Simulation summary

GW (G₀W₀@r²SCAN) run on SnGe₂Si [I-42d], start: r²SCAN finished: calculated band gap = 1.02 eV
r²SCAN run on DyCu₄Al₈ [I4/mmm] finished: shear modulus = 74 GPa, Young's modulus = 182 GPa
r²SCAN+rVV10 run on Sr5Pt2Ag2Sb4Cl2 [R-3m] finished: magnetic moment = 0.00 μB per atom
GGA-PBEsol run on Cs2RuRh3Sb4 [C222], (010) surface finished: work function = 1.06 eV
r²SCAN run on FeO [C2/m] finished: density = 6.13 g/cm³, cohesive energy = 4.97 eV/atom; vs experiment: FeO (B1, Fm-3m): cohesive energy 4.85 eV per atom; FeO (wüstite, Fm-3m): density 5.7 g/cm³
HSE run on Mg₂SeS [P4/mmm] finished: calculated band gap = 3.08 eV
r²SCAN run on Ba5Ir2O12 [R-3m] finished: volume = 16.0 Å³ per atom
r²SCAN+U run on FeInV2O8 [Pnnm] (remark: the magnetic order is undecided) finished: largest atomic moment = 4.04 μB, magnetisation = 0.38 T, lead of parallel spins over the best other order = -1 meV per magnetic atom
r²SCAN run on Ru9Rh6PdAu8 [P-62m] finished: bulk modulus = 225 GPa
r²SCAN run on V11S16 [P-1] finished: shear modulus = 57 GPa, Young's modulus = 137 GPa
r²SCAN+rVV10 run on RbCu(OH)₄ [Amm2] finished: density = 3.34 g/cm³, energy above competing phases = 19 meV/atom, cohesive energy = 3.68 eV/atom
r²SCAN run on ScNi₄As₂ [P4₂/mnm] finished: volume = 13.1 Å³ per atom
r²SCAN+rVV10 run on Ag₆BiO₈(CO₃) [R3m] (remark: the magnetic order is undecided) finished: magnetic moment = 0.07 μB per atom
r²SCAN run on LiSrLaTeO₆ [Pc] finished: volume = 12.6 Å³ per atom
r²SCAN+rVV10 run on Li3NbS4 [I-43m] finished: volume = 16.9 Å³ per atom
r²SCAN+rVV10 run on NiIrGa2 [P21] finished: magnetic moment = 0.00 μB per atom
r²SCAN+D4 run on Sb₄As₂Te₃ [P-3m1] finished: density = 6.36 g/cm³, energy above competing phases = 36 meV/atom, states at Fermi level = 0.06 per eV per atom
r²SCAN run on CsGdIr₄Si₄ [P4/mmm] finished: magnetic moment = 0.00 μB per atom
r²SCAN, against HSE06's band edges run on KMgP [P4/nmm], Li on the Mg site finished: dopant acceptor level above the valence-band top = 0.50 eV, defect's deepest level, from the nearer band edge = 0.50 eV
r²SCAN run on CaMn₂P₂ [P-3m1] finished: magnetic moment = 0.00 μB per atom
r²SCAN run on LiCu₃AlSbO₆(10-10) slab [P6₃22] finished: ionization energy = 4.65 eV
r²SCAN+rVV10 run on EuBi17Sb6Se35Br [Pm] (remark: the magnetic order is undecided) finished: largest atomic moment = 6.69 μB, magnetisation = 0.04 T, lead of parallel spins over the best other order = 0.0 meV per magnetic atom
r²SCAN run on TaNb₅C₆(10-1) slab [C2/m] finished: work function = 3.62 eV
r²SCAN+U run on Ba3CoTa2O9 [P-3m1] finished: bulk modulus = 152 GPa